r²SCAN on r²SCAN+rVV10 geometries run on NiSi(010) (clean surface, Pnma indexing, b = shortest axis), C atom (bonded to 2 H, N and C; C-N 1.49 Å, C-C 1.52 Å; one of 2 alike) of intact adsorbed SiH2(NEt2)2, coverage 0.44 per nm² (remark: the thin slab distorts; the surface is metastable, as it has a lower form) finished: Bader charge on C in the ground state = 0.27 e, Bader atomic charge q(C) in the core-hole final state, hole charge counted = -0.77 e, adsorbate Bader electron gain in the core-hole state (overstates charge transfer) = 0.44, difference between the highest and lowest initial-state C 1s shifts of like atoms = 0.12 eV
r²SCAN on r²SCAN+rVV10 geometries run on bare Ti(0001), C atom (in C4H10NSi; bonded to 2 H and Si, and to 2 Ti of the surface) of reacted SiMe2(NMe2)2 (split into C4H10NSi (on Ti), 2 × H (on Ti) and C2H6N (on Ti)), coverage 0.84 per nm² (remark: other products may be lower) finished: Bader charge on C in the ground state = -1.35 e, Bader atomic charge q(C) in the core-hole final state, hole charge counted = -1.64 e, adsorbate Bader electron gain in the core-hole state (overstates charge transfer) = 0.78